Computed values

vdW-DF3-opt2 gives MoPd₃ (space group I4/mmm) a DOS within ~0.2 eV of E_F of 0.776 states/eV per atom and an average electron speed at the Fermi level of 3.730 10⁵ m/s. r²SCAN+rVV10 predicts that Ni₄Cu₄AlIn₅ (space group Amm2) (remark: doubtful: it includes the strain energy of another functional's geometry) has a formation energy of -0.07 eV/atom. r²SCAN predicts that the (001) facet of B19 WIr (9.6 Å thin film) has a DOS within ~0.2 eV of E_F of 0.830 states/eV per atom. PBEsol predicts that the (110) surface of NiAu3 (space group P4/mmm) (4.1 Å film) has a net spin moment of 0.11 μ_B/atom.